Simulation summary

crystal; symmetry; theory; electron effective mass m* [m_0]
InNiGaF6; P312; PBEsol; 3.69